Calculated properties

An O atom (neighbours Ga at 1.90 Å (which has 5 O), Zn at 1.99 Å (5 O), In at 2.10 Å (6 O); 2.47 Å from the defect) at an O vacancy (charge 0; the missing O was bonded to 1 In and 2 Ga; nearest metals Ga at 1.5 Å, Ga at 1.7 Å, In at 2.7 Å, Ga at 3.3 Å and Zn at 3.6 Å) in amorphous In-Ga-Zn oxide (In:Ga:Zn = 3:2:1) was studied in LAK on r²SCAN geometries (remark: such values missed their lab check; a learned potential made the glass), where its ¹⁷O quadrupolar coupling constant C_Q equals 5.13 MHz and its electric-field-gradient (EFG) asymmetry η equals 0.07.
Within r²SCAN with semicore states, an O atom (bonded to 2 Ga and 1 Zn at 1.82 to 2.03 Å) in amorphous In-Ga-Zn oxide (In:Ga:Zn = 1:3:6) (defect-free, quenched sample 7) (remark: such values missed their lab check; a learned potential made the glass) is found to have a ¹⁷O quadrupolar coupling constant C_Q of 5.15 MHz.